DFT results

Formula	Symmetry	Case	Theory	Remark	Result
(10-10)-oriented SnAgLu surface	P63mc, No. 186	8.0 Å thick film	HSE06 hybrid DFT	-	work function 4.4 eV
GaAlB2P4	Cm	-	r2SCAN+D3(BJ)-ATM	-	reciprocal of the direction-averaged inverse hole effective mass 0.292 mₑ
Al6VNb	P4/mmm, No. 123	titanium on the vanadium site, substituted fraction x = 1/4	r2SCAN meta-GGA	-	lattice parameter a 3.801 Å; cell parameter along the c axis 8.453 Å; average distance from the dopant site to its 12 nearest neighbors 2.781 Å; relative variation of the volume per atom 0.977 %
NiAl	P3m1	(11-20) surface, 4.1 Å film	r2SCAN meta-GGA	-	average DOS within approximately ±0.2 eV of the Fermi level 0.882 states/eV per atom
(010)-oriented Sn2Au2Sr surface	P21/m, No. 11	4.6 Å thick film	r2SCAN+SOC	-	work function 3.5 eV
(110)-oriented W2VGeSi5 surface	I4mm, No. 107	6.8 Å thick film	DFT-LDA	doubtful: it includes the strain energy of another functional's geometry	surface formation energy 2.6 J/m^2
(0001)-oriented Sn3Au2 surface	P63/mmc, No. 194	19.7 Å thick film	DFT (PBEsol)	doubtful	average DOS within approximately ±0.2 eV of the Fermi level 0.431 states/eV per atom
GdCsS2	P63/mmc, No. 194	neutral cesium vacancy, 32-atom host supercell	BEEF-vdW	-	total spin moment per cell 55 Bohr magnetons; largest on-site spin moment 6.745 Bohr magnetons
(110)-oriented AlZnCuPd surface	P4mm, No. 99	6.4 Å thick film	HISS	-	work function 4.7 eV
NbYN2	P63/mmc, No. 194	zirconium on the niobium site, substituted fraction x = 1/8	HSE06 hybrid DFT	-	average DOS within approximately ±0.4 eV of the Fermi level 0.103 states/eV per atom
(11-20)-oriented Sc2BaS3 surface	P-3m1, No. 164	5.7 Å thick film	HSE06 hybrid DFT	-	average DOS within approximately ±0.2 eV of the Fermi level 0.353 states/eV per atom
PdPtGe4	R-3m, No. 166	-	r2SCAN meta-GGA	-	average DOS within approximately ±0.4 eV of the Fermi level 0.367 states/eV per atom
Mn2FeAl3	P4/mmm	(101) surface, 5.4 Å film	HSE06 hybrid DFT	-	average DOS within approximately ±0.2 eV of the Fermi level 0.287 states/eV per atom; near-E_F spin polarization 19.36 %; largest on-site spin moment 4.180 Bohr magnetons
(11-20)-oriented Y4LaSe5 surface	R-3m, No. 166	8.1 Å thick film	r2SCAN meta-GGA	-	average DOS within approximately ±0.2 eV of the Fermi level 0.593 states/eV per atom
(101)-oriented Al3ZnCo2 surface	P4/mmm, No. 123	8.2 Å thick film	DFT (PBEsol)	-	magnetization M 0.1 Bohr magnetons per atom
Pt2GeSi	P21/m, No. 11	neutral silicon vacancy, 32-atom simulation cell, with respect to the elemental phases	MACE-MPA-0 (machine-learned potential)	-	formation energy 1.4 eV